Calculated properties

1. Al$_{10}$MoTi in R-3, Ge$_\text{Al}$ (next to 9 Al and 3 Ti), substituted fraction x = 1/40: PET-OMAD-S (machine-learned potential) substitution energy 0.07 eV
2. Al$_3$Cu in P4/mmm, Cd$_\text{Al}$ (next to 12 Al), substituted fraction x = 1/24: PET-OMAD-S (machine-learned potential) substitution energy 0.54 eV
3. GaInO$_3$ in R32, Sn$_\text{In}$, substituted fraction x = 1/8: GGA-PBEsol substitution energy 0.62 eV
4. rock-salt tin telluride, P$_\text{Te}$, substituted fraction x = 1/16: PET-MAD-S 1.6 (machine-learned potential) substitution energy 0.86 eV
5. C$_6$NbSi$_5$ in P3m1, B$_\text{C}$ (site 4 of 6), substituted fraction x = 1/24: GGA-PBEsol substitution energy 1.81 eV
6. BiSb3SeTe5 in R3m, Cl substituting for Se, 1 in 4: r2SCAN+D4 (remark: doubtful: it includes the strain energy of another functional's geometry) substitution energy -0.22 eV
7. MgS$_3$Te$_3$Zn$_5$ in Pm, Cu$_\text{Zn}$ (site 2 of 5), substituted fraction x = 1/10: GGA-PBEsol substitution energy 0.87 eV
8. SnGe7 in Pmm2, As substituting for Sn, 1 in 4: rev-vdW-DF2 (remark: doubtful: it includes the strain energy of another functional's geometry) substitution energy 0.17 eV